Calculated properties

compound	space group	system	theory	remark	result	experimental value
In2Sb	P63/mmc	-	PBEsol	-	cell volume per atom 26.2 Å^3/atom	-
211 MAX phase Ta2AlC	-	-1% biaxial strain in the (11-20) plane	PET-MAD-S 1.6 (machine-learned potential)	-	wavenumber of the lowest-lying optical phonon at the Brillouin zone centre (negative if imaginary) 59.25 cm^-1	-
8H-SiC	-	-0.5% biaxial strain in the (0001) plane	HSE12s	-	computed lowest direct bandgap 3.912 eV	unstrained SiC (3C, F-43m): smallest direct gap 6.0 eV (298 K)
Ca2Sn3O8	C2/m	+2% uniaxial strain along [010]	PET-OMAD-S (machine-learned potential)	-	cell volume per atom 13.9 Å^3/atom	-
Sc2TiNb3Mo3Ga3	Cmm2	-	LDA	doubtful: it includes the strain energy of another functional's geometry	mixing energy relative to TiNbMoGa and ScNbMoGa in the P4mm structure 4.730 meV per atom	-
Au2InSn	R3m	-	r²SCAN	doubtful	avg. Fermi velocity vF 10.80 10⁵ m/s	-
ordered Ga0.6Al0.4As0.2Sb0.8	R3m	-0.8% uniaxial strain along [0001]	r²SCAN	without LO-TO splitting	ω_max(Γ) 335 cm^-1	-
BeHgGeTe4	I-4	-	HSE06	-	unit-cell edge length a 6.092 Å; c 11.46 Å; density ρ 6.186 g/cm3; ⟨dNN⟩ 2.534 Å	-
VIr3	Pmmn	-	vdW-DF3-opt2	-	N(E) within ~0.2 eV of EF 0.600 states/eV per atom; energy relative to the P63/mmc phase 51.64 meV per atom	-
ordered Zn0.5Cd0.5Se0.75Te0.25	Pm	-	r²SCAN	-	wavenumber of the lowest-lying optical phonon at the Brillouin zone centre (negative if imaginary) 26.34 cm^-1	-
Hf2TiTe3H6	Cm	-	HISS+SOC	-	cell volume per atom 13.2 Å^3/atom	-
AgPtSb	F-43m	on the lattice of CuPtSb	r²SCAN	-	N(E) within ~0.2 eV of EF 0.393 states/eV per atom; avg. Fermi velocity vF 10.35 10⁵ m/s; unscreened plasma energy averaged over polarisation directions 7.629 eV; ρ0λ averaged over transport directions 8.697 10⁻¹⁶ Ω m²	-
TaRu5Si4	P4/mmm	at 2 GPa	r²SCAN	-	unit-cell edge length a 2.906 Å; c 15.28 Å; density ρ 10.28 g/cm3; ⟨dNN⟩ 2.510 Å; shortest Si nearest-neighbour distance 2.452 Å; longest Si bond length in the first coordination shell 2.566 Å	-
Ge4SnC3	P3m1	-	PBEsol	-	cell volume per atom 15.6 Å^3/atom	-
CdZn2S3	I-4m2	+3% biaxial strain in the (001) plane	r²SCAN	-	elastic strain energy 8.184 meV per atom; direction-averaged in-plane stress σip (positive for tension) 2.057 GPa	-
ordered Mg0.5Zn0.5PbAs2	I-4	-1.2% uniaxial strain along [100]	PET-OMat-S (machine-learned potential)	-	elastic strain energy 0.348 meV per atom; σ (uniaxial, tension positive) -0.342 GPa	-
ordered CdS0.2Te0.8	R3m	-	r²SCAN	-	wavenumber of the lowest-lying optical phonon at the Brillouin zone centre (negative if imaginary) 21.30 cm^-1	-
β-cristobalite SiO2	I-42d	+3% biaxial strain in the (110) plane	r²SCAN	-	elastic strain energy 7.448 meV per atom; direction-averaged in-plane stress σip (positive for tension) 2.588 GPa	-
Ta8Al	I4/mmm	+1% biaxial strain in the (001) plane	PET-OMAD-S (machine-learned potential)	without LO-TO splitting	ω_max(Γ) 303 cm^-1	-
CGe2Si5	I-42m	-	r2SCAN50	-	computed lowest direct bandgap 2.837 eV	-
Ba2CoIr3As4	C222	-	PBEsol	doubtful: it relaxed to a cell whose proportions differ from the given one's by over 8%	ΔHf -0.65 eV/atom	-
MgLaCuP2	P3m1	-0.8% biaxial strain in the (11-20) plane	r²SCAN	-	unit-cell edge length a 4.128 Å; c 6.868 Å; density ρ 4.700 g/cm3; ⟨dNN⟩ 2.564 Å; shortest Cu nearest-neighbour distance 2.472 Å; longest Cu bond length in the first coordination shell 2.592 Å	-
Au5Pt3	P4/mmm	-	PBEsol	-	cell volume per atom 16.2 Å^3/atom	-
Li4OI2	I4/mmm	-	LDA	-	reciprocal of the direction-averaged inverse hole effective mass 0.729 m_e; G_Hill 19.91 GPa; VRH-averaged elastic modulus E 48.47 GPa; elastic stiffness coefficient c11 72.33 GPa; elastic stiffness coefficient c12 21.11 GPa	-
Sr4CdCuP2As2	Pm	-	SevenNet-l3i5 (machine-learned potential)	-	B0 37 GPa	-
MgTe	Fm-3m	+4.5% biaxial strain in the (111) plane	M06-SX	-	computed lowest direct bandgap 2.421 eV	unstrained MgTe (zincblende, F-43m): band gap 3.4 eV (direct, low temperature)
LuInC3N6	R3c	-	CAM-B3LYP	-	B0 86 GPa	-
ordered ScNiGe0.5Si0.5	P-6m2	-	PET-OMat-S (machine-learned potential)	-	cell volume per atom 15.4 Å^3/atom	-
spinel Ni2GeO4	-	at 12 GPa	HSE06	-	unit-cell edge length a 8.089 Å; density ρ 6.375 g/cm3; ⟨dNN⟩ 1.830 Å; shortest Ni nearest-neighbour distance 2.021 Å; longest Ni bond length in the first coordination shell 2.021 Å; relative volume change -5.040 %	Ni2GeO4 (spinel, Fd-3m) at ambient pressure: a = 8.221 Å
MnLi5	Cmmm	-	AM05	not the ground state	magnetization M 0.69 Bohr magnetons per atom	-
InSnI2Br	Cm	-	r²SCAN	-	cell volume per atom 40.8 Å^3/atom	-
ordered W2CSi0.5Ge0.5	P-6m2	-	PET-OMat-S (machine-learned potential)	-	ΔHf 0.10 eV/atom	-